Computed values

1. BaPb3Mg2F12 (Amm2, #38): DFT (PBEsol) calculated energy band gap 4.93 eV
2. VSn2Se6 (P-31m), sheet, 2 layers: r2SCAN+D3(BJ) cleaving energy 0.24 J/m2
3. Ta2Co3Si (P63/mmc, #194), substitutional Ga on the Si site (Ga_Si), substitution level 1/6: DFT (PBEsol) substitutional energy 1.35 eV
4. Mn6ZnGeN2 (P4/mmm, #123), substitutional Co on the Zn site (Co_Zn), substitution level 1/4: DFT (r2SCAN) (remark: doubtful) substitutional energy -0.21 eV
5. Hf3Co2Zn3 (P31m), Ni substituting for Co, 1 in 6: DFT (LDA) electronic DOS in a window of about ±0.4 eV centered on the Fermi energy 0.678 states/eV per atom
6. Ba2CN2Br2(010) slab (C2/m, #12), t_film = 9.2 Å: r2SCAN+SOC electron affinity 1.30 eV
7. ordered SnS0.75Se0.5Te0.75 (P3m1, #156), neutral Se vacancy (V_Se) (site 2 of 2), cell size N_atoms = 36: r2SCAN+D3(BJ) electronic DOS in a window of about ±0.4 eV centered on the Fermi energy 0.227 states/eV per atom
8. BaCuAs (P213), (001) surface, 6.6 Å film: DFT (PBEsol) ionisation energy 2.82 eV
9. Y2CuTe (P21/m, #11): DFT (r2SCAN) electronic DOS in a window of about ±0.4 eV centered on the Fermi energy 0.652 states/eV per atom
10. ordered Si0.5Sn0.5 (P2/m, #10), neutral Si vacancy (V_Si) (site 3 of 3), Sn-rich case, periodic cell with 24 atoms: hybrid DFT (HSE06) (remark: doubtful: it includes the strain energy of another functional's geometry) formation enthalpy 0.90 eV
11. Hf6PdAs2 (P31m), Ta substituting for Hf (4-fold site), 1 in 18: SOGGA substitutional energy 0.56 eV
12. ordered CoNiGe0.5Si1.5(110) slab (Fmm2, #42), t_film = 6.6 Å: DFT (PBEsol) work function 4.85 eV
13. Mg2HfGeO6 (R3): TM (remark: doubtful: the cell isn't fully relaxed) calculated energy band gap 4.11 eV
14. In3PAsSb (Pmm2), neutral Sb-on-As antisite (site 1 of 2), 24-atom cell, from the pure elements: rSCAN (remark: doubtful: it includes the strain energy of another functional's geometry) formation enthalpy 0.41 eV
15. SrCuMnSe3 (P21/m, #11): BEEF-vdW electronic DOS in a window of about ±0.4 eV centered on the Fermi energy 0.378 states/eV per atom, spin polarization P close to the Fermi level 85.28 %, largest atomic spin magnetic moment 3.741 Bohr magnetons
16. HgAsP(11-20) slab (R3m, #160), t_film = 10.2 Å: HISS calculated min. direct gap 0.561 eV
17. MgIr2Zn6 (R-3m), (11-20) surface, 10.9 Å film: DFT (r2SCAN) ⟨dNN⟩ 2.490 angstrom, film thickness (nucleus to nucleus) 9.809 angstrom, minimum interatomic distance 2.384 angstrom
18. RuAsSe (P21, #4): PET-OMat-S (machine-learned potential) cell volume per atom 18.1 Å3/atom
19. Cu2HgSiSe2Te2(110) slab (Fmm2, #42), t_film = 8.9 Å: r2SCAN+D3(BJ) electronic DOS in a window of about ±0.2 eV centered on the Fermi energy 0.719 states/eV per atom
20. CuAg3Cd2Ge2S4Se4 (C2, #5): SCAN0 calculated energy band gap 1.98 eV
21. Cs4Sb2O5 (Cm, #8), neutral Sb vacancy (V_Sb) (site 2 of 2), cell size N_atoms = 44: hybrid DFT (HSE06) (remark: doubtful) calculated widest DOS gap near the Fermi level EF 1.643 eV
22. VPtSe4, Nb substituting for V in a sheet, 1 in 6: PET-OMat-S (machine-learned potential) substitutional energy -0.38 eV
23. ZrSnS4(110) slab (Imma, #74), t_film = 7.7 Å: HSE03 electron affinity 5.11 eV
24. MgV2Cl6 (C2/m), sheet, 1 layer: SCAN+rVV10 (remark: not the ground state; doubtful: it includes the strain energy of another functional's geometry) formation enthalpy -1.87 eV per atom
25. VNiGa (P63/mmc, #194): hybrid DFT (HSE06) electronic DOS in a window of about ±0.4 eV centered on the Fermi energy 0.639 states/eV per atom
26. Sn3PtS4Se4 (Pm, #6): r2SCAN+D3(BJ) a 6.415 angstrom, lattice constant b 3.715 angstrom, lattice parameter c 11.95 angstrom
27. Ta7Ir6(10-11) slab (R-3m, #166), t_film = 13.4 Å: HSE03 work function 4.50 eV
28. cubic tin telluride, substitutional Mg on the Sn site (Mg_Sn), substitution level 1/16: DFT (PBEsol) substitutional energy -0.92 eV
29. FeCoGaSi (F-43m, #216): DFT (r2SCAN) cell volume per atom 10.8 Å3/atom
30. LaPt4CuGa2(11-20) slab (R-3m, #166), t_film = 4.2 Å: hybrid DFT (HSE06) (remark: doubtful) electronic DOS in a window of about ±0.2 eV centered on the Fermi energy 0.388 states/eV per atom
31. IrGa2 (P-62m, #189), substitutional In on the Ga site (In_Ga) (12-fold site), substitution level 1/18: DFT (PBEsol) electronic DOS in a window of about ±0.4 eV centered on the Fermi energy 0.316 states/eV per atom
32. Y2FeGa6, (111)-oriented film, about 15 Å thick, orientation given in the ordered crystal's axes, with indium in place of the outermost gallium: hybrid DFT (HSE06) net magnetization 0.27 μB per atom